Simulation summary

- tetragonal silver tetrachlorogallate (space group P-42c, no. 112): r2SCAN+D4 heat of formation -1.15 eV atom⁻¹
- tetragonal Cs2InF5 (space group P4/mmm, no. 123): DFT (r2SCAN) static relative permittivity 6.6